Calculated properties

We ran HSE06 hybrid DFT on RbSc3Ta2W2O16 (C2/m) and found that its net magnetic moment μ is 0.00 Bohr magnetons per atom. We ran HSE06 hybrid DFT on monoclinic Cs8Pb7SnO12 (Pm) and found that its formation energy from the elements is -1.22 eV per atom. We ran r2SCAN+rVV10 on cubic Ba2Ga6Sn9Sb2 (F-43m) and found that its compression modulus is 44 GPa. We ran the study of adsorption in HSE06 (starting from r2SCAN+rVV10's structures) on a (100)-oriented rocksalt strontium telluride surface and found that its DFT-HSE06 adsorption energy of atomic oxygen is 1.50 eV, its DFT-HSE06 adsorption energy of atomic sulfur is 0.46 eV and its oxygen adsorption energy minus sulfur adsorption energy with the HSE06 hybrid functional is 1.04 eV. We ran r2SCAN+rVV10 on cubic IrPTe (P213) and found that its V/N is 18.4 A^3/atom. When AuIn3As2Te2 (P-4m2) is calculated with r2SCAN meta-GGA, the calculated band-gap energy is 0.00 eV. When HgBe7Te8 (P3m1) is calculated with r2SCAN+rVV10, the formation energy from the elements is -0.39 eV per atom. When rocksalt hafnium nitride (Fm-3m) (non-spin-polarized) is calculated with r2SCAN meta-GGA, the formation energy from the elements is -1.88 eV per atom. Measurements on HfN (B1, Fm-3m) find a formation enthalpy of -88.2 kcal/mol (298 K). When monoclinic AgBe6Au11O24 (C2/m) is calculated with r2SCAN+rVV10, the net magnetic moment μ is 0.00 Bohr magnetons per atom. When a neutral sulfur vacancy in orthorhombic K3LiMgNiAs2S2 (P2221) (S-rich chemical potentials) is calculated with r2SCAN meta-GGA, the E_form is 4.57 eV. When Al3SbP2 (P-421m) is calculated with r2SCAN+rVV10, the V/N is 23.0 A^3/atom. When trigonal cadmium hydroxychloride (P-3m1) is calculated with HSE06+D3, the calculated band-gap energy is 0.00 eV.